First-principles data

AsCaSe3 (space group P1, no. 1) by PBEsol (remark: doubtful) → mean electronic dielectric constant ε∞ 11.34, polarization-averaged long-wavelength refractive index 3.368
Cd3Hg2S6Zn (space group P1, no. 1) by PBEsol (remark: doubtful) → mean electronic dielectric constant ε∞ 7.534, polarization-averaged long-wavelength refractive index 2.745
ordered Cs2AuCuTe0.5SeS0.5 (space group P1, no. 1) by PBEsol (remark: doubtful: it relaxed to a cell whose proportions differ from the given one's by over 8%) → mean electronic dielectric constant ε∞ 4.965, polarization-averaged long-wavelength refractive index 2.228
CsSbSn (space group P6_3mc, no. 186) by PBEsol (remark: doubtful) → mean electronic dielectric constant ε∞ 12.19, polarization-averaged long-wavelength refractive index 3.491
CdKO2Rb (space group I4mm, no. 107) by SOGGA → mean electronic dielectric constant ε∞ 3.218, polarization-averaged long-wavelength refractive index 1.794
Br5ClHgInTl (space group P1, no. 1) by PBEsol → mean electronic dielectric constant ε∞ 4.415, polarization-averaged long-wavelength refractive index 2.101
As4BeGe2Zn (space group I-4, no. 82) by PBEsol (remark: doubtful) → mean electronic dielectric constant ε∞ 14.80, polarization-averaged long-wavelength refractive index 3.848
Te4AsP3S2 (space group Cm) by r2SCAN+D3(BJ) (remark: doubtful) → mean electronic dielectric constant ε∞ 19.14, polarization-averaged long-wavelength refractive index 4.375
SrZnO2 (space group R-3m) by EV93 → mean electronic dielectric constant ε∞ 3.181, polarization-averaged long-wavelength refractive index 1.784, optical anisotropy Δn (ne − no) 0.161
Pb2Se2SrTe (space group Imm2, no. 44) by PBEsol (remark: doubtful) → mean electronic dielectric constant ε∞ 14.40, polarization-averaged long-wavelength refractive index 3.795
ordered Al0.25Ga0.75O (space group C2, no. 5) by PBEsol → mean electronic dielectric constant ε∞ 4.652, polarization-averaged long-wavelength refractive index 2.157
BiCaO4Sb (space group Cm, no. 8) by PBEsol → mean electronic dielectric constant ε∞ 5.144, polarization-averaged long-wavelength refractive index 2.268